DFT results

A surface O atom (bonded to 2 Hf, and to C of the adsorbate; 0.1 Å above the adsorbate-free surface's top heavy atom; O-Hf 2.17 to 2.30 Å, O-adsorbate C 1.31 Å) beside reacted hexafluorobutadiene (split into C4F4 (on Hf and O) and 2 × F (on Hf)) on clean (001)-oriented monoclinic HfO2 surface (coverage 0.95 per nm²) was studied in r²SCAN ΔSCF on r²SCAN+rVV10 geometries (remark: its lab check passed, but had no case like this; the surface is metastable, as it has a lower form; other products may be lower), where its O 1s BE (vs. E_vac of the adsorbate-free surface, one-point calibration to experiment) equals 538.05 eV, its O 1s binding energy shift relative to the substrate peak equals 2.01 eV, its O 1s initial-state shift vs. the substrate line equals 1.02 eV and its final-state (screening) contribution to the O 1s binding energy shift from the substrate line equals 0.99 eV. An O atom (in Cl3HOW; bonded to H and W; accepting an H bond from O) of the adsorbed product of the step O-WCl4* + H2O → O-WCl3(OH)* + HCl (earlier: WCl5 binds at O-H and loses Cl as HCl) on α-Al2O3 (0001) (hydroxylated, bridging OH: 15.3 nm⁻²) (coverage 0.73 per nm²) was studied in r²SCAN ΔSCF on r²SCAN+rVV10 geometries (remark: its lab check passed, but had no case like this; the product may have lower forms), where its O 1s BE (vs. E_vac of the adsorbate-free surface, one-point calibration to experiment) equals 535.52 eV, its O 1s binding energy shift relative to the substrate peak equals 1.28 eV, its O 1s initial-state shift vs. the substrate line equals 1.38 eV and its final-state (screening) contribution to the O 1s binding energy shift from the substrate line equals -0.10 eV. Within PBEsol ΔSCF on r²SCAN+rVV10 geometries, an O atom (in a molecule with no bond to the surface; bonded to C; accepting 2 H bonds from O) of intact adsorbed 2,2,6,6-tetramethyl-3,5-heptanedione (enol) on TMS-functionalized α-cristobalite SiO2(101) with 2.4 O-TMS and 2.4 OH per nm² (coverage 0.61 per nm²) (remark: its lab check passed, but had no case like this; one of several forms of this termination) is found to have an O 1s BE (vs. E_vac of the adsorbate-free surface, one-point calibration to experiment) of 537.05 eV and an O 1s binding energy shift relative to the substrate peak of -0.17 eV. Within HSE06 ΔSCF on r²SCAN+rVV10 geometries, an O atom (bonded to C, and to Zr of the surface; accepting an H bond from O) of intact adsorbed CF3COOH on hydroxylated (-111) surface of monoclinic ZrO2 with 4.5 bridging OH groups per nm² (coverage 0.75 per nm²) (remark: its lab check passed, but had no case like this; at best metastable, as a reacted form is lower; a bond of the surface opens) is found to have an O 1s BE (vs. E_vac of the adsorbate-free surface, one-point calibration to experiment) of 536.07 eV and an O 1s binding energy shift relative to the substrate peak of 1.43 eV.